monoclinic Na5Mn4AlO10 (C2/m) | r2SCAN+U+rVV10 | theoretical energy gap 2.21 eV
CaVO2 (R-3m) | hybrid DFT (HSE06) | theoretical energy gap 3.27 eV
monoclinic CuNiTe2O8 (P21/c) | hybrid DFT (HSE06) | theoretical energy gap 2.42 eV
tetragonal bismuthyl iodide (P4/nmm) | QSGW | theoretical energy gap 2.95 eV [experiment: band gap = 1.89 eV]
tetragonal Ca7Se6Cl2 (P4/mmm) | DD-r2SCANH with spin-orbit coupling | theoretical energy gap 3.80 eV
tetragonal calcium sulphate (P42nm) | hybrid DFT (HSE06) | theoretical energy gap 6.32 eV
monoclinic LaCuS2 (P21/c) | an optimally tuned hybrid with spin-orbit coupling | theoretical energy gap 2.34 eV
perovskite KTiO2F | r2SCAN+rVV10 | theoretical energy gap 1.31 eV
orthorhombic gallium triiodide (Cmcm) | r2SCAN+D4 | theoretical energy gap 2.73 eV
hexagonal Sc2CuAl3 (P63/mmc) | DFT (r2SCAN) | theoretical energy gap 0.00 eV
rhombohedral Hg2RhTaO6 (R-3) | DD-r2SCANH with spin-orbit coupling | theoretical energy gap 1.71 eV
monoclinic NaScW2O8 (P2) | DFT (r2SCAN) | theoretical energy gap 3.68 eV
rhombohedral Rb4BeP2 (R-3m), start: r²SCAN | GW (G0W0 from r2SCAN) | theoretical energy gap 2.24 eV
orthorhombic Nd3SbO7 (Cmcm) | r2SCANh (remark: 4f levels left out) | theoretical energy gap 4.41 eV
monoclinic AgAuBr2Cl2 (C2/c) | hybrid DFT (HSE06) | theoretical energy gap 1.57 eV
rhombohedral lead sulphide (R3) | DFT (PBE) | theoretical energy gap 1.62 eV [experiment: PbS (Fm-3m): band gap = 0.4 eV (298 K)]